{"formula": "Mn2SnF6", "sg": "P-31m", "xc": "PBEsol", "remark": "without LO-TO splitting", "ω_max(Γ) [cm^-1]": 395}
{"formula": "Hf3PTe3 (010) surface", "sg": "P2_1/m, No. 11", "case": "3.8 Å thick", "xc": "MVS", "E_vac − E_F [eV]": 4.28}
{"formula": "Na4AlGa3P4H4", "sg": "Cm, No. 8", "xc": "PET-MAD-S 1.6+D3(BJ) (machine-learned potential)", "G_Hill [GPa]": 31.62, "Young's modulus E in the Hill approximation [GPa]": 76.24, "Γ-point frequency of the computational cell's topmost phonon branch [cm^-1]": 1644, "E_mix (ref. NaAlPH and NaGaPH, both P63mc) [meV/atom]": 0.846, "Poisson's ratio (Voigt–Reuss–Hill average)": 0.206, "polycrystalline longitudinal sound velocity [km s⁻¹]": 5.497}
{"formula": "intermetallic NbCoNiAl (110) surface", "sg": "F-43m, No. 216", "case": "10.4 Å thick", "xc": "PBEsol", "specific surface energy [J/m^2]": 2.11}
{"formula": "intermetallic MgYHgTl", "sg": "F-43m, No. 216", "case": "neutral thallium antisite on the yttrium site (TlY), 32 atoms per supercell, pure elements as reference", "xc": "r²SCAN-L", "remark": "doubtful: it includes the strain energy of another functional's geometry", "formation enthalpy [eV]": 1.78}
{"formula": "strontium iridium oxide (Sr3IrO6)", "sg": "C2/m, No. 12", "xc": "HSE06", "net magnetic moment μ [μ_B/atom]": 0.30}
{"formula": "intermetallic Ru2Co2NiAl5 (010) surface", "sg": "Amm2, No. 38", "case": "8.1 Å thick", "xc": "HSE12s", "calculated VBM–CBM gap [eV]": 0.00}
{"formula": "HfZrSn2S8", "sg": "I-4m2", "case": "(100) surface, 4.2 Å film", "xc": "r²SCAN+D3(BJ)-ATM", "E_vac − E_VBM [eV]": 6.10}
{"formula": "calcium lanthanum silver silicide (CaLaAgSi3)", "sg": "Fmmm, No. 69", "case": "zinc dopant on a silicon site (ZnSi) (site 1 of 2), 1 out of 12", "xc": "BEEF-vdW", "DOS near E_F (about ±0.4 eV) [states/eV per atom]": 0.378}
{"formula": "Rb2MgClBr3", "sg": "Immm, No. 71", "xc": "r²SCAN+D3(BJ)", "average volume per atom [Å³/atom]": 31.8}
{"formula": "Sc3In2Al3N8", "sg": "P2/m", "case": "neutral N interstitial, 32-atom cell", "xc": "r2SCAN", "calculated largest spacing between adjacent energy levels near the Fermi level [eV]": 0.866, "calculated gap between the highest occupied and lowest unoccupied levels [eV]": 0.203}
{"formula": "intermetallic PtPdAl", "sg": "Pnma, No. 62", "case": "neutral platinum antisite on the palladium site (PtPd), 24 atoms per supercell, pure elements as reference", "xc": "OFR2", "remark": "doubtful: it includes the strain energy of another functional's geometry", "formation enthalpy [eV]": -0.05}